DFT results

| formula | space group | system | method | remark | defect formation enthalpy ΔHf [eV] |
|---|---|---|---|---|---|
| Nb2IrCo3 | P63/mmc | point defect v(Co)^{×}, 36-atom cell, from the pure elements | r2SCAN+rVV10 | doubtful: the cells may be in different spin or electronic states, so their differences needn't come from the stated change | 0.57 |
| Ti6Ga2O | Fm-3m | neutral O interstitial, 36-atom cell, from the pure elements | MACE-MPA-0 (machine-learned potential) | - | -3.47 |
| Al6BP7 | R3m | point defect v(Al)^{×} (site 5 of 6), 56-atom cell, from the pure elements | LDA | doubtful: it includes the strain energy of another functional's geometry | 4.90 |
| Be12Pd | I4/mmm | neutral H interstitial, 52-atom cell, Be-rich | PBEsol | - | 1.04 |
| Sc6GeSe2S3 | C2/m | point defect v(Se)^{×}, 36-atom cell, from the pure elements | r2SCAN+SOC | doubtful: it includes the strain energy of another functional's geometry | 4.04 |
| YAgCuIn | F-43m | neutral Cu-on-Y antisite, 32-atom cell, from the pure elements | PET-OMat-S (machine-learned potential) | - | 2.25 |
| Ba2FeTaO6 | Fm-3m | point defect v(Fe)^{×}, 40-atom cell, from the pure elements | PBEsol | not the ground state | 5.58 |
| Co2NiCu | P3m1 | point defect v(Co)^{×} (next to 9 Co and 3 Ni), 36-atom cell, from the pure elements | r2SCAN | - | 1.82 |